N12-SX gives Sc5CuSe6S2 in R3m (-0.5% biaxial strain in the (0001) plane) a calculated band-gap energy of 1.87 eV.

DFT-PBEsol gives PdGe4 in P3121 a second-order elastic constant C44 of 40.63 GPa, a Poisson's ratio (Voigt–Reuss–Hill average) of 0.329, an aggregate compressional wave velocity VP of 4.370 km/s, a shear sound speed (polycrystalline) of 2.204 km/s and a Debye temperature ΘD from the average sound velocity of 281.6 K.

DFT-HSE06 gives monoclinic PbGe3Te4 in Pm, #6 (remark: doubtful: the cells may differ in a second way, such as a distortion that only some of them made, so their differences needn't come from the stated change) a calculated direct band gap of 1.095 eV and a 50th-percentile optical transition energy of 2.519 eV.

DFT-r2SCAN gives Cd2InSbO6 in R3 a bulk modulus K of 165 GPa.